formula & functional & remark & result \\
\hline
RuAl(110) on top of CuAl2-structured W$_2$B(101) & r2SCAN+rVV10 & - & work of interfacial separation per unit area 4.80 J/m^2; work of adhesion (limited to the metal's work of cohesion) 4.80 J/m^2; contact angle (CA) 39 deg; vertical distance across the interface 2.02 angstrom \\
InBi(001) (P4/nmm) grown on GeAsSe(001) (Pnna) & r2SCAN+rVV10 & this method failed a lab check: work of separation & interface separation energy 0.29 J/m^2 \\
R-3m Ti5Al2C3(0001) on Fm-3m SrS(100) & r2SCAN+rVV10 & this method failed a lab check: work of separation & interface separation energy 1.15 J/m^2 \\
Si$_3$Ge(110) (P$\bar{4}$m2) [diamond structure (100)] grown on Cu$_2$HgGeS$_4$(001) (I$\bar{4}$2m) & r2SCAN+rVV10 & - & interface separation energy 1.57 J/m^2; shortest distance across the interface 2.15 angstrom; potential step due to the interface dipole 0.01 eV \\
Al$_3$Sc(111) on top of C40-structured VSi$_2$(0001) & r2SCAN+rVV10 & - & work of interfacial separation per unit area 2.83 J/m^2; work of adhesion (limited to the metal's work of cohesion) 2.83 J/m^2; contact angle (CA) 27 deg; vertical distance across the interface 2.14 angstrom \\
Cmc21 Cs2Se3(010) on I41/a BaWO4(001) & r2SCAN+rVV10 & - & interface separation energy 0.31 J/m^2; shortest distance across the interface 3.06 angstrom; potential step due to the interface dipole -0.69 eV \\
Fm-3m MgO(100) on R-3m B6As(10-11) & r2SCAN+rVV10 & - & interface separation energy 0.43 J/m^2; shortest distance across the interface 2.74 angstrom; potential step due to the interface dipole -0.22 eV \\
LaYO$_3$(100) (Pnma) grown on MnF$_2$(100) (P4$_2$/mnm) & r2SCAN+rVV10 & - & interface separation energy 1.39 J/m^2; shortest distance across the interface 1.96 angstrom; potential step due to the interface dipole -1.96 eV \\
MgGeAs$_2$(110) (I$\bar{4}$2d) grown on TlSbTe$_2$(10$\bar{1}$1) (R$\bar{3}$m) & r2SCAN+rVV10 & - & interface separation energy 0.51 J/m^2; shortest distance across the interface 2.62 angstrom; potential step due to the interface dipole 0.60 eV \\
Mo(110) on top of ZrO$_2$(001) (tetragonal zirconia type) & r2SCAN+rVV10 & this method failed a lab check: a work of adhesion's change between two substrates & work of interfacial separation per unit area 2.10 J/m^2; work of adhesion (limited to the metal's work of cohesion) 2.10 J/m^2; contact angle (CA) 112 deg \\
YB$_6$(111) (Pm$\bar{3}$m) grown on MgPSe$_3$(0001) (R$\bar{3}$) & r2SCAN+rVV10 & this method failed a lab check: work of separation & interface separation energy 0.29 J/m^2 \\
VIr$_3$(100) (Pm$\bar{3}$m) grown on Sr$_2$Ta$_2$O$_7$(010) (Cmcm) & r2SCAN+rVV10 & this method failed a lab check: work of separation & interface separation energy 1.59 J/m^2 \\